Computed values

r2SCAN gives Pd<sub>7</sub>Sc in Fm-3m, no. 225 an imaginary part of the interband dielectric function at 0.5 eV of 103, an imaginary part of the interband dielectric function at 0.75 eV of 73, an imaginary part of the interband dielectric function at 1 eV of 50, an imaginary part of the interband dielectric function at 1.25 eV of 27, an imaginary part of the interband dielectric function at 1.5 eV of 20 and an imaginary part of the interband dielectric function at 2 eV of 16.

r2SCAN predicts that Nb3Co4B7 in Cmcm has an imaginary part of the interband dielectric function at 3 eV of 15 and an imaginary part of the interband dielectric function at 5 eV of 12.

r2SCAN gives Ba3Pd2Zn4 in C2/m an imaginary part of the interband dielectric function at 3 eV of 6.4 and an imaginary part of the interband dielectric function at 5 eV of 2.5.

r2SCAN predicts that Co<sub>5</sub>Ti<sub>4</sub>W in P4/mmm, no. 123 has an imaginary part of the interband dielectric function at 3 eV of 28 and an imaginary part of the interband dielectric function at 5 eV of 10.

r2SCAN predicts that CuSn<sub>6</sub>Y<sub>2</sub> in Cmmm, no. 65 has an imaginary part of the interband dielectric function at 0.5 eV of 86, an imaginary part of the interband dielectric function at 0.75 eV of 71, an imaginary part of the interband dielectric function at 1 eV of 41, an imaginary part of the interband dielectric function at 1.25 eV of 35, an imaginary part of the interband dielectric function at 1.5 eV of 34 and an imaginary part of the interband dielectric function at 2 eV of 24.

r2SCAN gives N<sub>5</sub>PY<sub>3</sub> in I4/mcm, no. 140 an imaginary part of the interband dielectric function at 0.5 eV of 8.6, an imaginary part of the interband dielectric function at 0.75 eV of 8.2, an imaginary part of the interband dielectric function at 1 eV of 4.6, an imaginary part of the interband dielectric function at 1.25 eV of 1.8, an imaginary part of the interband dielectric function at 1.5 eV of 1.5 and an imaginary part of the interband dielectric function at 2 eV of 0.85.

r2SCAN predicts that MgNbTi in P4/nmm, no. 129 has an imaginary part of the interband dielectric function at 3 eV of 18 and an imaginary part of the interband dielectric function at 5 eV of 9.3.

r2SCAN+rVV10 gives AsBa<sub>2</sub>BiGe in P2<sub>1</sub>/m, no. 11 an imaginary part of the interband dielectric function at 3 eV of 10 and an imaginary part of the interband dielectric function at 5 eV of 7.4.

r2SCAN gives half-Heusler BiHoPt an imaginary part of the interband dielectric function at 0.5 eV of 13, an imaginary part of the interband dielectric function at 0.75 eV of 11, an imaginary part of the interband dielectric function at 1 eV of 10, an imaginary part of the interband dielectric function at 1.25 eV of 10, an imaginary part of the interband dielectric function at 1.5 eV of 11 and an imaginary part of the interband dielectric function at 2 eV of 19.

r2SCAN predicts that FeNiSnTi in F-43m, no. 216 has an imaginary part of the interband dielectric function at 3 eV of 17 and an imaginary part of the interband dielectric function at 5 eV of 9.5.

r2SCAN predicts that LaPtAu4 in R3m has an imaginary part of the interband dielectric function at 0.5 eV of 29, an imaginary part of the interband dielectric function at 0.75 eV of 21, an imaginary part of the interband dielectric function at 1 eV of 22, an imaginary part of the interband dielectric function at 1.25 eV of 28, an imaginary part of the interband dielectric function at 1.5 eV of 36 and an imaginary part of the interband dielectric function at 2 eV of 18.

r2SCAN predicts that Al<sub>5</sub>SbSr<sub>5</sub> in P-6m2, no. 187 has an imaginary part of the interband dielectric function at 3 eV of 14 and an imaginary part of the interband dielectric function at 5 eV of 4.9.

r2SCAN gives Rh2NbIn in I4/mmm an imaginary part of the interband dielectric function at 0.5 eV of 46, an imaginary part of the interband dielectric function at 0.75 eV of 29, an imaginary part of the interband dielectric function at 1 eV of 25, an imaginary part of the interband dielectric function at 1.25 eV of 24, an imaginary part of the interband dielectric function at 1.5 eV of 22 and an imaginary part of the interband dielectric function at 2 eV of 26.

r2SCAN predicts that BBe<sub>3</sub>Co<sub>4</sub> in P4/mmm, no. 123 has an imaginary part of the interband dielectric function at 3 eV of 14 and an imaginary part of the interband dielectric function at 5 eV of 4.6.

r2SCAN predicts that La<sub>4</sub>MgZn<sub>2</sub> in R-3m, no. 166 has an imaginary part of the interband dielectric function at 3 eV of 8.5 and an imaginary part of the interband dielectric function at 5 eV of 4.5.

r2SCAN predicts that PRhTa in P-62m, no. 189 has an imaginary part of the interband dielectric function at 3 eV of 15 and an imaginary part of the interband dielectric function at 5 eV of 12.